Task: estimate the r2SCAN result for olivine-type SnMg2S4.
Answer: crystal density 3.21 g/cm3, signed distance to the hull of all other phases (positive above) 10 meV atom⁻¹ and cohesive energy 3.80 eV/atom
In experiments on it, the density is 3.237 g/cm³ (orthorhombic, single crystal, calculated from X-ray cell).